DFT (PBEsol) predicts that Rb3K3TeS2Se3 (R3) (-0.75% uniaxial strain along [1-100]) has a lowest optical phonon at the zone centre (negative if imaginary) of 30.01 cm⁻¹.
HISS gives Mg2Zn3S4Te (R3m) a calculated band gap of 1.51 eV.
SevenNet-l3i5 (machine-learned potential) predicts that LaBiSc2O6 (lanthanum bismuth scandium oxide) (R3) has an elastic constant C44 of 57.64 GPa, a Poisson's ratio (Hill average) of 0.282, a longitudinal speed of sound in a polycrystal of 5.483 km/s, a transverse speed of sound in a polycrystal of 3.020 km/s and an elastic Debye temperature of 416.6 K.
Stillinger-Weber (force field) predicts that Hg3ZnSe4 (mercury zinc selenide) (R3m) has a lowest optical phonon at the zone centre (negative if imaginary) of 30.40 cm⁻¹.
SevenNet-0+D3(BJ) (machine-learned potential) predicts that CaMgSeS (Amm2) has a highest zone-centre vibration of the computed cell of 332.9 cm⁻¹.
DFT (r2SCAN) gives Zr2FeGe (zirconium iron germanide) (P2_1/m) a density of states within about 0.2 eV of the Fermi level of 0.621 states/eV per atom.
rev-vdW-DF2 gives Sr2SCl2 (P-3m1) (remark: without LO-TO splitting) a highest zone-center phonon frequency of 225 cm⁻¹.
HSE12 gives NiCu2Sn2 intermetallic (P-6m2) a density of states within about 0.2 eV of the Fermi level of 0.174 states/eV per atom.
PET-OMat-S (machine-learned potential) gives YScAu2Ge2 (P3m1) (remark: without LO-TO splitting) a highest zone-center phonon frequency of 221 cm⁻¹.
r2SCANh gives Cs2NaInI4 (cesium sodium indium iodide) (P2/m) (+3% biaxial strain parallel to (001), zero out-of-plane strain) a calculated smallest direct gap of 3.778 eV.
DFT (PBEsol) predicts that V2Cu3Zn intermetallic (P4/mmm) has a resistivity at 300 K of 19.8 μΩ cm.
hybrid DFT (HSE06) predicts that BaGa4Ge3 (barium gallium germanide) (P4/mmm) has a calculated band gap of 0.00 eV.
HSE06+BSE gives TaSbO5 (P4/nmm) a binding energy of the lowest direct exciton of 0.553 eV and a refractive index at 589 nm with excitons of 2.128.
DFT (PBEsol) gives PbCd3Se3Te (Pmm2) ((010)-plane biaxial strain: -1.5%) an energy relative to the unstrained cell of 2.040 meV/atom and a mean in-plane stress, positive in tension of -0.661 GPa.
DFT (LDA) gives LaPt2Au intermetallic (P4/mmm) a formation energy of -0.72 eV per atom.
evGW0@r2SCAN gives Ge3Si (R3m) ((0001)-plane biaxial strain: +2%) a calculated smallest direct gap of 0.649 eV.